DFT results

With r2SCAN+rVV10, we obtain for the perovskite phase of CaTiO3 ((110) film at +2% biaxial strain, space group Pna21, pseudocubic axes a ≤ b) (remark: not checked against measurements) a mean Ti polar displacement ⟨ua⟩ of 0.000 Å, a site-averaged Ti polar displacement δb of 0.000 Å and an average polar displacement of Ti along c of 0.098 Å.
Calculations on Hf-substituted rutile TiO2 (1 Hf_Ti per 8-f.u. cell) ((110) film clamped to the lattice of IrO2, space group Cm, the ideal rutile cell's axes a ≤ b) with LDA (remark: not checked against measurements; functionals give different space groups; for one orientation of the dopants; undoped rutile TiO2 comes out much too soft; includes local shifts around the defects) yield a mean Ti polar displacement ⟨ua⟩ of 0.006 Å, a site-averaged Ti polar displacement δb of 0.006 Å and an average polar displacement of Ti along c of 0.133 Å.
With PBEsol, we obtain for perovskite SrTiO3 with 1 Ti replaced by Zr in a supercell of 4 formula units ((110) film at -2% biaxial strain, space group P1, pseudocubic axes a ≤ b) (remark: not checked against measurements; for one orientation of the dopants; omits the quantum motion that keeps real SrTiO3 non-polar; includes local shifts around the defects) a mean Ti polar displacement ⟨ua⟩ of 0.064 Å, a site-averaged Ti polar displacement δb of 0.062 Å and an average polar displacement of Ti along c of 0.024 Å.
With PBEsol, we obtain for the perovskite phase of SrTiO3 ((001) film clamped to the lattice of SrNbO3, space group Ima2, pseudocubic axes a ≤ b) (remark: not checked against measurements; omits the quantum motion that keeps real SrTiO3 non-polar) a mean Ti polar displacement ⟨ua⟩ of 0.149 Å, a site-averaged Ti polar displacement δb of 0.149 Å and an average polar displacement of Ti along c of 0.000 Å.
With LDA, we obtain for rutile TiO2 with 1 Ti replaced by Gd and 1 interstitial hydrogen in a supercell of 8 formula units (lowest arrangement found, stress-free, space group P1, the ideal rutile cell's axes a ≤ b) (remark: not checked against measurements; undoped rutile TiO2 comes out much too soft; includes local shifts around the defects) a mean Ti polar displacement ⟨ua⟩ of 0.073 Å, a site-averaged Ti polar displacement δb of 0.051 Å and an average polar displacement of Ti along c of 0.012 Å.
With PBEsol, we obtain for perovskite BaTiO3 with 4 Ti replaced by Zr in a supercell of 8 formula units (one quasi-random cell, stress-free, space group Cc, pseudocubic axes a ≤ b ≤ c) (remark: not checked against measurements; includes local shifts around the defects) a mean Ti polar displacement ⟨ua⟩ of 0.079 Å, a site-averaged Ti polar displacement δb of 0.097 Å and an average polar displacement of Ti along c of 0.097 Å.
Calculations on anatase-phase TiO2 with 1 Zn substituted for Ti and 2 H inserted interstitially in a cell of 8 formula units (lowest arrangement found, stress-free, space group P1, the ideal anatase cell's axes a ≤ b) with PBEsol (remark: not checked against measurements; includes local shifts around the defects) yield a mean Ti polar displacement ⟨ua⟩ of 0.027 Å, a site-averaged Ti polar displacement δb of 0.009 Å, an average polar displacement of Ti along c of 0.001 Å and a point-charge polarization with formal ionic charges of 2.7 μC/cm2.
Calculations on rutile TiO2 with 2 Al for Ti and 1 O vacancy in 8 formula units (lowest arrangement found, (101) film at -1% biaxial strain, space group P1, the ideal rutile cell's axes) with r2SCAN+rVV10 (remark: not checked against measurements; undoped rutile TiO2 comes out much too soft; includes local shifts around the defects) yield a mean Ti polar displacement ⟨ua⟩ of 0.032 Å, a site-averaged Ti polar displacement δb of 0.032 Å, an average polar displacement of Ti along c of 0.042 Å and a point-charge polarization with formal ionic charges of 11.2 μC/cm2.
With PBEsol, we obtain for rutile TiO2 with 2 Ti replaced by Y and 2 interstitial hydrogen in a supercell of 8 formula units (lowest arrangement found, stress-free, space group Ima2, the ideal rutile cell's axes a ≤ b) (remark: not checked against measurements; undoped rutile TiO2 comes out much too soft; includes local shifts around the defects) a mean Ti polar displacement ⟨ua⟩ of 0.030 Å, a site-averaged Ti polar displacement δb of 0.030 Å, an average polar displacement of Ti along c of 0.000 Å and a point-charge polarization with formal ionic charges of 5.1 μC/cm2.
With r2SCAN+rVV10, we obtain for rutile-phase TiO2 containing 1 Mg in place of Ti and 1 vacant O site per 8 formula units (lowest arrangement found, (101) film clamped to the lattice of RuO2, space group P1, the ideal rutile cell's axes) (remark: not checked against measurements; for one orientation of the dopants; undoped rutile TiO2 comes out much too soft; includes local shifts around the defects) a mean Ti polar displacement ⟨ua⟩ of 0.002 Å, a site-averaged Ti polar displacement δb of 0.002 Å, an average polar displacement of Ti along c of 0.087 Å and a point-charge polarization with formal ionic charges of 14.4 μC/cm2.
With LDA, we obtain for rutile TiO2 with 2 La for Ti and 1 O vacancy in 8 formula units (lowest arrangement found, (101) film clamped to the lattice of SnO2, space group P1, the ideal rutile cell's axes) (remark: not checked against measurements; the rutile cell is probably only metastable; the rutile cell is partly reconstructed; for one orientation of the dopants; undoped rutile TiO2 comes out much too soft; includes local shifts around the defects) a mean Ti polar displacement ⟨ua⟩ of 0.014 Å, a site-averaged Ti polar displacement δb of 0.011 Å, an average polar displacement of Ti along c of 0.061 Å and a point-charge polarization with formal ionic charges of 11.5 μC/cm2.
With PBEsol, we obtain for rutile-phase TiO2 containing 2 Bi in place of Ti and 1 vacant O site per 8 formula units (lowest arrangement found, stress-free, space group Cm, the ideal rutile cell's axes a ≤ b) (remark: not checked against measurements; undoped rutile TiO2 comes out much too soft; includes local shifts around the defects) a mean Ti polar displacement ⟨ua⟩ of 0.119 Å, a site-averaged Ti polar displacement δb of 0.119 Å and an average polar displacement of Ti along c of 0.102 Å.
Calculations on Ruddlesden-Popper Sr3Ti2O7 with 1 Ca for Sr in 2 formula units (stress-free, space group P1, the ideal Ruddlesden-Popper cell's axes a ≤ b) with LDA (remark: not checked against measurements; includes local shifts around the defects) yield a mean Ti polar displacement ⟨ua⟩ of 0.005 Å, a site-averaged Ti polar displacement δb of 0.025 Å and an average polar displacement of Ti along c of 0.003 Å.
Calculations on Ruddlesden-Popper Ba3Ti2O7 ((001) film at +2% biaxial strain, space group Fmm2, the ideal Ruddlesden-Popper cell's axes a ≤ b) with LDA (remark: not checked against measurements) yield a mean Ti polar displacement ⟨ua⟩ of 0.115 Å, a site-averaged Ti polar displacement δb of 0.115 Å and an average polar displacement of Ti along c of 0.000 Å.
With r2SCAN+rVV10, we obtain for rutile TiO2 ((110) film clamped to the lattice of IrO2, space group Cmm2, the ideal rutile cell's axes a ≤ b) (remark: not checked against measurements; undoped rutile TiO2 comes out much too soft) a mean Ti polar displacement ⟨ua⟩ of 0.000 Å, a site-averaged Ti polar displacement δb of 0.000 Å and an average polar displacement of Ti along c of 0.207 Å.
With LDA, we obtain for Sn-substituted rutile TiO2 (1 Sn_Ti per 8-f.u. cell) ((101) film clamped to the lattice of MoO2, space group P1, the ideal rutile cell's axes) (remark: not checked against measurements; for one orientation of the dopants; undoped rutile TiO2 comes out much too soft; includes local shifts around the defects) a mean Ti polar displacement ⟨ua⟩ of 0.017 Å, a site-averaged Ti polar displacement δb of 0.021 Å and an average polar displacement of Ti along c of 0.004 Å.
With r2SCAN+rVV10, we obtain for perovskite SrTiO3 with 1 Ba for Sr in 4 formula units ((111) film clamped to the lattice of SrRuO3, space group Pm, pseudocubic axes a ≤ b ≤ c) (remark: not checked against measurements; functionals disagree on how polar it is; for one orientation of the dopants; omits the quantum motion that keeps real SrTiO3 non-polar; includes local shifts around the defects) a mean Ti polar displacement ⟨ua⟩ of 0.045 Å, a site-averaged Ti polar displacement δb of 0.056 Å and an average polar displacement of Ti along c of 0.056 Å.
Calculations on a rutile-based superlattice of TiO2 and SiO2 layered parallel to the (001) plane (2 and 2 cation planes in turn, stress-free, space group P21, the ideal rutile cell's axes a ≤ b) with PBEsol (remark: not checked against measurements; functionals disagree on whether it's polar; undoped rutile TiO2 comes out much too soft) yield a mean Ti polar displacement ⟨ua⟩ of 0.000 Å, a site-averaged Ti polar displacement δb of 0.046 Å and an average polar displacement of Ti along c of 0.000 Å.
With r2SCAN+rVV10, we obtain for perovskite SrTiO3 with 1 Hf for Ti in 4 formula units ((110) film at -2% biaxial strain, space group P1, pseudocubic axes a ≤ b) (remark: not checked against measurements; for one orientation of the dopants; omits the quantum motion that keeps real SrTiO3 non-polar; includes local shifts around the defects) a mean Ti polar displacement ⟨ua⟩ of 0.053 Å, a site-averaged Ti polar displacement δb of 0.051 Å and an average polar displacement of Ti along c of 0.006 Å.
With PBEsol, we obtain for rutile TiO2 with 1 Sr for Ti and 2 interstitial H in 16 formula units (lowest arrangement found, stress-free, space group P1, the ideal rutile cell's axes a ≤ b) (remark: not checked against measurements; the rutile cell can't hold a distortion that may lower it; undoped rutile TiO2 comes out much too soft; includes local shifts around the defects) a mean Ti polar displacement ⟨ua⟩ of 0.010 Å, a site-averaged Ti polar displacement δb of 0.046 Å, an average polar displacement of Ti along c of 0.007 Å and a point-charge polarization with formal ionic charges of 9.5 μC/cm2.
Calculations on the perovskite phase of PbTiO3 ((001) film at 0% biaxial strain, space group Amm2, pseudocubic axes a ≤ b) with r2SCAN+rVV10 (remark: not checked against measurements) yield a mean Ti polar displacement ⟨ua⟩ of 0.178 Å, a site-averaged Ti polar displacement δb of 0.178 Å and an average polar displacement of Ti along c of 0.000 Å.
With r2SCAN+rVV10, we obtain for perovskite SrTiO3 with 1 Ca for Sr in 8 formula units (stress-free, space group P1, pseudocubic axes a ≤ b ≤ c) (remark: not checked against measurements; functionals disagree on whether it's polar; omits the quantum motion that keeps real SrTiO3 non-polar; includes local shifts around the defects) a mean Ti polar displacement ⟨ua⟩ of 0.040 Å, a site-averaged Ti polar displacement δb of 0.042 Å and an average polar displacement of Ti along c of 0.008 Å.
Calculations on rutile TiO2 with 2 B for Ti and 1 O vacancy in 12 formula units (lowest arrangement found, stress-free, space group P1, the ideal rutile cell's axes a ≤ b) with r2SCAN+rVV10 (remark: not checked against measurements; the rutile cell is partly reconstructed; the rutile cell can't hold a distortion that may lower it; undoped rutile TiO2 comes out much too soft; includes local shifts around the defects) yield a mean Ti polar displacement ⟨ua⟩ of 0.054 Å, a site-averaged Ti polar displacement δb of 0.035 Å and an average polar displacement of Ti along c of 0.039 Å.
With LDA, we obtain for perovskite SrTiO3 with 3 Sr replaced by Ba in a supercell of 4 formula units (lowest arrangement found, (001) film at -2% biaxial strain, space group P4mm, pseudocubic axes a ≤ b) (remark: not checked against measurements; for one orientation of the dopants; omits the quantum motion that keeps real SrTiO3 non-polar; includes local shifts around the defects) a mean Ti polar displacement ⟨ua⟩ of 0.000 Å, a site-averaged Ti polar displacement δb of 0.000 Å and an average polar displacement of Ti along c of 0.155 Å.